Formula, Symmetry, Case, Method, Hydrolysis energy (forming HI) [eV per H₂O]
YLiI4, #10, anion: I, r2SCAN+D4, -0.19